First-principles data

According to r2SCAN+rVV10, a strontium orthotitanate (110)/beryllium sulfide (110) junction has a work of separation of 1.32 J/m², a shortest distance across of 1.55 Å and an interface dipole of -2.05 eV.
According to r2SCAN+rVV10 with HSE06 band edges, Fd-3m La2Zr2O7(110) on R-3m RbLaO2(10-14) has a valence offset (film less substrate) of -0.831 eV and a conduction offset (film less substrate) of -0.0302 eV.
At the DD-RSH-CAM with spin-orbit coupling level, ZnGaAlTiN4 [No. 7] shows a theoretical band gap of 4.89 eV.
According to HSE06, ordered Mg0.6Zn0.4InNS [No. 26] (carriers: electrons) has a least vertical distance from the electrons' band to the next, near its edge, in HSE06, up to 5 eV of 1.49 eV.
At the r2SCAN+rVV10 level, an aluminum antimonide (110)/RuAl2(111) junction shows a work of separation of 1.64 J/m², a shortest distance across of 2.47 Å and an interface dipole of 0.284 eV.
According to HSE06 + spin-orbit coupling, the cadmium telluride/MgTe0.6875Se0.3125 interface, pseudomorphic on CdTe(110) has an electron barrier from the first layer into the second of 0.507 eV, a hole barrier from the first layer into the second of 0.526 eV, a theoretical first layer's gap of 1.27 eV and a theoretical second layer's gap of 2.30 eV.
According to r2SCAN, the (331) surface of TlS [Fm-3m] has a work function of 4.43 eV.
At the r2SCAN level, LiHf3Re2 [P4/mmm] shows a density of 13.56 g/cm³, an energy above competing phases of 64 meV/atom, a cohesive energy of 6.14 eV/atom and a states at Fermi level of 0.58 per eV per atom.